Calculated properties

According to r²SCAN+rVV10, the reaction Al* + 3 F* + 3 Hacnac(g) → Al vacancy + Al(acnac)3(g) + 3 HF(g) (acnac = 4-iminopent-2-en-2-olate) at a top Al atom (originally bonded to 5 F) on α-AlF₃(011̄2), five-coordinated site (surface unit cell of 1.92 nm²) (remark: this method missed its lab check on which materials etch) has an overall reaction energy per atom removed of 5.27 eV.
According to ωB97M-V//r²SCAN+rVV10, the etch reaction SrF2(s) + 2 CO(g) → SrF2(CO)2(g) of SrF₂ (bulk) [Fm-3m] (remark: only r2SCAN+rVV10 has a lab check's verdict) has an overall reaction energy per atom removed of 4.09 eV.
According to rev-vdW-DF2//r²SCAN+rVV10, the reaction Zr* + 4 F* + Zn(C2H5)2(g) → Zr vacancy + ZrF3(C2H5)(g) + ZnF(C2H5)(g) at a top Zr atom (originally bonded to 6 F; already out on the surface, 6.4 Å from its lattice site) on fluorinated (1̄11) facet of m-ZrO₂ carrying 18.0 F per square nanometre (rebuilt surface geometry, in-plane cell area 1.33 nm²) (remark: r2SCAN+rVV10 missed its lab check on which materials etch; the surface has many rebuilt forms, and lower ones may exist; the surface is metastable, as it has a lower form) has an overall reaction energy per atom removed of 3.13 eV.
At the RPBE//r²SCAN+rVV10 level, the reaction Ga* + 3 F* + Zn(C2H5)2(g) → GaF2(C2H5)(g) + ZnF(C2H5)(g) at the added Ga atom (originally bonded to 6 F) on GaF₃(011̄2) with one added GaF₃ unit (surface unit cell of 2.01 nm²) (remark: r2SCAN+rVV10 missed its lab check on which materials etch) shows an overall reaction energy per atom removed of 0.22 eV.